Within DFT-HSE06, the complex formed by tantalum substituting for hafnium and nitrogen substituting for oxygen (TaHf–NO) in monoclinic hafnium oxide (4-coordinate O site, mean O–Hf bond length 2.20 Å, spin-only moments 1 μB (charge +1) and 0 μB (charge 0), charge +1 in a higher-lying local minimum) (remark: one charge is never the lowest (negative U); the host also self-traps holes; from an extrapolated curve; such barriers missed their lab check, and real ones can be far lower) is found to have a classical barrier for hole capture at charge state 0 (configuration-coordinate diagram) of 0.00 eV. B on C's site in 3C-SiC [F-43m] (net spin 2 μB at charge +1 and 1 μB at charge 0) was studied in DD-r2SCAN (remark: such barriers missed their lab check, and real ones can be far lower), where its classical barrier for hole capture at charge state 0 (configuration-coordinate diagram) equals 0.00 eV and its Marcus-theory energy barrier to hole capture, initial charge 0 equals 0.00 eV. Within DFT-HSE06, the complex formed by an interstitial hydrogen atom and tungsten substituting for hafnium (H_i–W_Hf) in ordered Hf0.5Zr0.5O2 [Pc] (total magnetic moment 2 μB for q = +1 and 1 μB for q = 0, metastable configuration at q = +1) (remark: a lower electronic state was found; one vibration describes it poorly; the host also self-traps holes; such barriers missed their lab check, and real ones can be far lower) is found to have a classical barrier for hole capture at charge state 0 (configuration-coordinate diagram) of 0.13 eV. Within DD-r2SCAN, the complex formed by lithium substituting for gallium and boron substituting for gallium (LiGa–BGa) in gallium nitride (μ_tot(q = 0) = 0 μB, μ_tot(q = -1) = 1 μB) (remark: the same atoms are lower as another defect; a lower electronic state was found; the carrier changes its orbital on the way; one vibration describes it poorly; such barriers missed their lab check, and real ones can be far lower) is found to have a classical barrier for hole capture at charge state -1 (configuration-coordinate diagram) of 0.31 eV.